Calculated properties

crystal & symmetry & case & method & remark & result \\
\hline
SnGeSb$_{4}$Te$_{8}$ & - & freestanding sheet, +1% uniaxial strain along a shortest lattice vector & rev-vdW-DF2 & - & electron affinity (EA) 4.32 eV \\
Cd$_{4}$Te$_{3}$Se & #215 & - & GGA-PBEsol & - & cell volume per atom 32.7 Å^3/atom \\
VHfCN & #160 & +2% uniaxial strain along [1-100], other dimensions held & GGA-PBEsol & - & DOS near E$_{F}$ (about ±0.2 eV) 0.462 states/eV per atom; average Fermi velocity 3.940 10⁵ m/s; strain energy E$_{s}$ 6.391 meV/atom; applied uniaxial stress (σ > 0 for tension) 10.02 GPa \\
KSn2 & Fd-3m & on the lattice of KBi2 & TPSS & doubtful & DOS near E$_{F}$ (about ±0.2 eV) 0.990 states/eV per atom \\